triclinic aluminum arsenate (P1); WC (remark: doubtful: it includes the strain energy of another functional's geometry); configurational energy (C2221 ordering taken as zero) 133.2 meV per atom